| Compound | Space group | System | Theory | Remark | Result |
|---|---|---|---|---|---|
| molybdenum disilicide (MoSi₂) | I4/mmm | freestanding 1.13 nm (110) film, thickness: 5 atomic layers, top-side adsorbate: ordered Cl at 5.6 atoms/nm², temperature: 300 K, transport direction: [11̄1̄] | RPBE on rescaled r²SCAN geometries | not checked against measurements | ballistic conductance per width 5.67 G₀/nm; ballistic conductance per cross-sectional area 0.385 ×10¹⁵ S/m²; ratio to the bulk's ballistic conductance per area 2.65; ratio to the bulk's conductivity (at the same constant relaxation time) 1.61; ratio to the clean film's ballistic conductance (along the same crystal direction) 1.18 |
| zinc-blende gallium phosphide | - | Cr incorporated on the Ga sublattice, ground-state configuration in each charge state | DD-r²SCAN | not checked against measurements | isotropic principal value of the elastic dipole (positive if it expands the crystal) (charge +1, Fermi level at the valence band top) 0.1 eV |
| titanium diboride (TiB₂) | P6/mmm | Cd incorporated on the B sublattice | DFT-r2SCAN | - | Bader charge of Cd -0.74 e; magnetic moment of Cd 0 μB; relaxation volume 18.3 Å³; shortest Cd-B distance 2.02 Å; shortest Cd-Ti distance 2.51 Å |
| rutile TiO2 | P42/mnm | Tc on Ti's site, charge -2, spin 3/2, about Cs symmetry, nucleus: Ti with 6 O at 2.00 to 2.03 Å, 3.58 Å from the atom with the most spin | r²SCAN on HSE06 geometries | not checked against measurements; this charge is never the stable one | quadrupole coupling eQVzz/h of ⁴⁷Ti 17.4 MHz |
| unpassivated Si(111)-2×2 surface with silicon adatoms | - | reaction Si2Cl6(g) → Si2Cl5* + Cl* (dissociative adsorption; Si2Cl5 goes to the Si rest atom and Cl to the Si adatom) at an adatom and the nearest rest atom (bare Si and bare Si), periodic surface cell, 1.54 nm² | r²SCAN+rVV10 | - | zero-point correction to the activation barrier (from the adsorbed state) 0.00 eV; zero-point correction to the transition-state energy (relative to the separated reactants) 0.00 eV; zero-point correction to the adsorption energy before reaction 0.01 eV; zero-point correction to the reaction energy (from the separated reactants to the product) 0.05 eV |
| aqueous-phase scission of the germanium–silicon bond in GeH(OH)₂-SiH₃ (a molecular model for SiGe) by the NH₂O⁻ ion | - | plus 3 explicit H2O, etchant conc. 1 M, proceeding associatively | ωB97M-V/SMD//B3LYP-D4 | this method missed its lab check | Gibbs energy of the product complex relative to the separated reactants (25 °C) -22.6 kJ/mol |
| hydroxylated α-Al₂O₃(0001) surface with 15.3 bridging OH groups per nm² | - | O atom (in C4FeO4; bonded to C; 3.8 Å above the adsorbate-free surface's top heavy atom; one of 2 alike) of the adsorbed product of the step Fe(CO)5 → Fe(CO)4* + CO, surface coverage 0.73 nm⁻² | PBEsol ΔSCF on r²SCAN+rVV10 geometries | its lab check passed, but had no case like this; the product may have lower forms; less sure, as electrons probably drifted into a level that the hole pulls down | core-level O 1s binding energy (from the vacuum level of the adsorbate-free surface, calibrated to one measured line) 537.49 eV; core-level O 1s binding-energy shift (relative to the substrate's own line) 3.15 eV |
| monolayer ZrS2 on a polar monolayer of α-In2Se3-type In2Te3 | - | 2×2 on √3×√3 cells, rotated by 30°, the polar layer strained to fit, the polar layer's dipole away from ZrS2, which lies on its sixfold side | rev-vdW-DF2 | not checked against measurements | electrostatic potential step (vacuum above minus below) -1.143 V |
| zinc-blende InP | F-43m | interstitial Au, charge +1, no free-carrier scattering, 1e20 defects/cm³ | PBEsol (partly with r²SCAN force constants) + T-matrix and Boltzmann transport | the same calculation in r2SCAN missed its lab check on dopants that give free carriers; the defect's scattering is probably a little low; rough, as an atom is too loosely held to be harmonic | lattice thermal conductivity at 300 K (free paths limited by boundaries to 20 nm) 2.87 W/(m K); lattice thermal conductivity at 300 K (free paths limited by boundaries to 100 nm) 5.03 W/(m K); lattice thermal conductivity at 300 K (free paths limited by boundaries to 1000 nm) 7.61 W/(m K) |
| scission of surface-bound CNH₂ into surface-bound NH₂ and a carbon adatom on the Al/Ru termination of RuAl(110) | - | - | optB88-vdW//rev-vdW-DF2 | not checked against measurements | reaction energy (each species adsorbed separately) 0.06 eV |
| low-density amorphous InGaZnO₄ (5.53 g/cm³) | - | Ga atom (neighbours O at 1.82, 1.84 and 1.96 Å; nearest metal Zn at 2.72 Å; 1.62 Å from the defect) with the most spin in its sphere at an O vacancy with one H 2.3 Å away (charge 0; as H on metal; the missing O was bonded to 1 Ga and 2 Zn; the metals nearest to the vacant site are Ga at 1.6 Å, Zn at 2.0 Å, Zn at 2.7 Å, Ga at 3.0 Å and Ga at 3.7 Å) | DFT-r2SCAN | not checked against measurements; a learned potential made the glass; the structure isn't a minimum in HSE06; it may ionize in a larger cell; this method's Ga and In couplings were 30 to 70% too small in two measured radicals; the isotropic part lacks core polarization; this form is never the stable one in HSE06 | isotropic ⁶⁹Ga hyperfine coupling 2378 MHz; principal ⁶⁹Ga hyperfine value (smallest in size) 2312 MHz; principal ⁶⁹Ga hyperfine value (middle in size) 2313 MHz; principal ⁶⁹Ga hyperfine value (largest in size) 2511 MHz |
| low quartz (silica) | - | Li interstitial defect next to Ga incorporated on the Si sublattice, ground-state configuration in each charge state | DFT-r2SCAN | not checked against measurements | relaxation volume (charge 0) 15.5 Å³; slope of the formation energy with tensile biaxial strain in the (001) plane (charge 0) -83 meV/%; slope of the formation energy with tensile strain under uniaxial stress along [100] (charge 0, minimum over orientations) -47 meV/%; slope of the formation energy with tensile strain under uniaxial stress along [100] (charge 0, maximum over orientations) -9 meV/% |
| gaseous In(C5Me5)Me | - | name: methyl(pentamethylcyclopentadienyl)indium | G0W0@ωB97X-D3(BJ)//ωB97X-D3(BJ) | not checked against measurements | binding energy of occupied level 13 (counted from the highest, with levels of like energy grouped) 14.5 eV; binding energy of occupied level 14 (counted from the highest, with levels of like energy grouped) 15.1 eV; binding energy of occupied level 15 (counted from the highest, with levels of like energy grouped) 15.1 eV; binding energy of occupied level 16 (counted from the highest, with levels of like energy grouped) 16.6 eV; binding energy of occupied level 17 (counted from the highest, with levels of like energy grouped) 19.6 eV; binding energy of occupied level 18 (counted from the highest, with levels of like energy grouped) 21.0 eV |
| sinoite (disilicon dinitride oxide) | - | H interstitial defect next to a N-on-O antisite, ground-state configuration in each charge state | DFT-HSE06 | not checked against measurements | change in formation energy at a hydrostatic volume change of -1.5% (charge 0) 9 meV; change in formation energy at a hydrostatic volume change of +1.5% (charge 0) -12 meV; change in formation energy at -2% biaxial strain in the (001) plane (charge 0) 62 meV; change in formation energy at +2% biaxial strain in the (001) plane (charge 0) -92 meV; change in formation energy at -1% strain under uniaxial stress along [100] (charge 0) 39 meV; change in formation energy at +1% strain under uniaxial stress along [100] (charge 0) -39 meV |
| glassy Na₂Si₂O₅ | - | one Ar atom, at one cell's bottleneck, in a ring of 2 Na, 5 Si and 7 O atoms, centred 1.3 Å from the nearest atom of the undisturbed glass, closest contact Ar to O 2.60 Å | PBE0-D3(BJ) on r²SCAN+rVV10 geometries | not checked against measurements; a learned potential made the glass; bonds of the glass change | barrier to permeation (highest point of the easiest path through the glass, relative to the free gas) 1.51 eV; barrier to diffusion (highest point of the easiest path through the glass, relative to the lowest site) 1.36 eV |
| amorphous phase of In-Ga-Zn-O with 1:1:4 cation stoichiometry | - | O atom (bonded to 2 Ga and 1 Zn; 3.16 Å from the defect) at an O vacancy (charge +2; the missing O was bonded to 1 Ga and 2 Zn; nearest metals Zn at 2.1 Å, Zn at 2.3 Å, Ga at 2.9 Å, Zn at 3.1 Å and Zn at 3.2 Å) | LAK on r²SCAN geometries | such values missed their lab check; a learned potential made the glass | quadrupole coupling C_Q of ¹⁷O 4.10 MHz |
| monoclinic HfO2 | P21/c | C on O's site next to interstitial Li, charge 0, spin 1/2, on the O site with 4 Hf at a mean 2.20 Å, about C1 symmetry, nucleus: O with 4 Hf at 2.15 to 2.22 Å, 2.71 Å from the atom with the most spin | r²SCAN on HSE06 geometries | - | quadrupole coupling eQVzz/h of ¹⁷O -0.67 MHz; net spin on the atom (in its Voronoi cell) 0.023 electrons |
| bare copper (100) substrate | - | band of the symmetric N-C stretch of CH3 bonded to N (one mode per cell) at the reacting site after the step SiMe3(NMe2) → SiMe3* + NMe2*, supercell cross-section 1.0 nm² | DFT-PBEsol | the product may have lower forms | mean length of the stretching bonds 1.458 Å |
| isolated W adatom on Ru(0001) with 25% Pd in the top layer | - | - | transition-state theory on RPBE with r²SCAN+rVV10's prefactor | not checked against measurements; the added element's arrangement is assumed | rate per path of hopping in the easiest direction (25 °C) 2.1e-16 s⁻¹; rate per path of hopping in the easiest direction (100 °C) 9.2e-11 s⁻¹; rate per path of hopping in the easiest direction (250 °C) 0.00025 s⁻¹; rate per path of hopping in the easiest direction (400 °C) 0.89 s⁻¹ |
| transition state for O diffusion into the stepped Ir(211) surface | - | 4 O adatoms per cell (5.5 per nm²), the least tightly bound one between its lowest-energy adsorbed and absorbed (up to 2.15 Å deep) states, the rest staying on the surface | rev-vdW-DF2 | the highest saddle may be that of a move along the surface; the saddle leads to a state with a displaced host atom | height of O above the clean surface's top atoms -0.30 Å; distance from O to the nearest Ir 2.01 Å; distance from O to the nearest O 2.37 Å; distance from O to the nearest other O of the layer 2.37 Å; Bader charge of O -0.81 e |
| gas-phase dissociative ionization e⁻ + TiCp(NMe2)3 → TiCp(NMe2)2 + NMe2⁺ (rearranged) + 2 e⁻ | - | - | PBE0-D3(BJ)//ωB97X-D3(BJ) | not checked against measurements | thermochemical threshold energy at 0 K 8.51 eV |
| Si–C bond cleavage by aqueous HF₂⁻ in the low-k organosilicate cluster model Si(OH)₃-CH₃ | - | plus 2 explicit H2O, etchant conc. 1 M, proceeding associatively | LC-ωPBE-D3(BJ)/SMD//B3LYP-D4 | this method missed its lab check | Gibbs energy barrier at 25 °C (largest rise from the reactants or any minimum reached first) 159.9 kJ/mol; log10 of the Eyring rate per bond in s⁻¹ (25 °C, 1 mol/L of etchant) -15.2 |
| magnesium- and titanium-codoped wurtzite AlN, with 16.7% and 16.7% of cation sites occupied, respectively | - | film orientation (0001), biaxial strain +3%, one Al₃₂Mg₈Ti₈N₄₈ SQS, switching path: uniform, via layered hexagonal | DFT-r2SCAN | the same calculation in r2SCAN+rVV10 missed its lab check; real films switch at far lower fields | intrinsic coercive field from the path's steepest slope (forward) 10.5 MV/cm; intrinsic coercive field from the path's steepest slope (backward) 10.0 MV/cm |
| reaction Cu(dmap)2* → Cu(dmap)* + dmap* on Al-terminated θ-CuAl2(001) precovered with 2.7 C2H5 per nm² | - | 1.83 nm² cell, dmap: 1-dimethylamino-2-propoxide | rev-vdW-DF2 | this method missed its lab check on clean surfaces' barriers; the saddle has no imaginary mode on a rigid slab; the surface itself rearranges; the clean surface's value is doubtful | energy of the transition state less that on the clean surface, both relative to the gas -0.05 eV |
| ZrS₂ monolayer on a polar CuInP₂Se₆ monolayer | - | commensurate √3×√3/1×1 stack, 30° relative rotation, matching strain applied to the polar layer, its dipole moment directed away from ZrS₂, which faces its copper-free side | optB86b-vdW | not checked against measurements; sensitive to the choice of valence shells | interlayer binding energy 22.23 meV/Å²; interlayer spacing between the facing atomic planes 3.040 Å |
| amorphous indium-zinc oxide (1:3 In:Zn) | - | O atom (bonded to 1 In and 3 Zn; 2.86 Å from the defect) at interstitial H (charge -1; as a hydroxyl; nearest metals Zn at 2.4 Å, Zn at 2.7 Å, Zn at 2.7 Å, In at 2.8 Å and In at 2.9 Å) | LAK on r²SCAN geometries | such values missed their lab check; a learned potential made the glass; it may ionize in a larger cell; metals trap two of the electrons, and in HSE06 such forms are almost never as stable as charge +1; includes a lasting rearrangement of the glass | quadrupole coupling C_Q of ¹⁷O 1.78 MHz |
| free-standing Hf₀.₅Zr₀.₅O₂ slab (parent phase: polar orthorhombic Pca21, orientation: (111), cation layers: 5) | - | c-axis polarization, alternating hafnium and zirconium planes, uptake of 4 H₂O per face, negative face gaining 1 H⁺ from the positive face, both per 45 Å² cell | one-shot HSE06 on r²SCAN+rVV10 orbitals and geometries | not checked against measurements; some molecules are loosely bound and turn easily; sensitive to the arrangement of H; the k-mesh can miss a band edge | electron affinity (from the bulk band edge, polarization's positive face) 1.22 eV |
| reaction Al(CH3CH(CH2)CH3)2(N(CH3)2)* → Al(CH3CH(CH2)CH3)2* + N(CH3)2* on Al-terminated D023-ZrAl3(110) | - | - | optB88-vdW//rev-vdW-DF2 | the same calculation in rev-vdW-DF2 missed its lab check | activation barrier from the adsorbed reactant 0.58 eV; energy of the transition state relative to the gas-phase reactant -1.55 eV |
| titanium carbide (TiC) | Fm3̄m | V_C–N complex, N adjacent to 6 Ti | RPBE on rescaled r²SCAN geometries | not checked against measurements; the lowest interstitial has a host atom off its site, which may take a high barrier to reach; in the undisturbed crystal it would dissolve less, bind to vacancies much more strongly and perhaps move faster | binding energy of interstitial N to the vacancy (positive if they attract, without zero-point energy) 3.57 eV; binding energy of interstitial N to the vacancy (positive if they attract, with zero-point energy from r2SCAN) 3.58 eV |
| wurtzite GaN containing 33.3 at.% lutetium relative to total cations | - | (0001) film under -2% biaxial strain, one quasirandom Ga₃₂Lu₁₆N₄₈ supercell, lowest of the unconstrained polarization-reversal paths found, 48 f.u. reversed | HSE06 on r²SCAN+rVV10 geometries | not checked against measurements | switching barrier 63.0 meV per formula unit |
| outward diffusive transport of nitrogen at the stepped (321)-oriented Mo surface | - | most weakly bound atom of a 5.4 atoms/nm² N adlayer (3 per cell), the rest remaining adsorbed, from its most stable site at a depth of 2.15–4.3 Å to its most stable subsurface site within 2.15 Å of the surface | rev-vdW-DF2 + harmonic transition-state theory | not checked against measurements; a whole plane shifted sideways, so it may depend on the slab's size | log10 of the rate constant in s⁻¹ (200 °C) 1.1; log10 of the rate constant in s⁻¹ (300 °C) 3.1; log10 of the rate constant in s⁻¹ (400 °C) 4.6 |
| amorphous In-Ga-Zn oxide (In:Ga:Zn = 3:2:1) | - | Ga atom (bonded to 5 O; 3.16 Å from the defect) at an O vacancy (charge 0; the missing O was bonded to 1 In, 1 Ga and 2 Zn; nearest metals Ga at 1.7 Å, Zn at 2.0 Å, In at 2.4 Å, Zn at 2.5 Å and Ga at 3.2 Å) | LAK on r²SCAN geometries | such values missed their lab check; a learned potential made the glass; the sign means little, as η is near 1 | quadrupole coupling C_Q of ⁷¹Ga 13.5 MHz |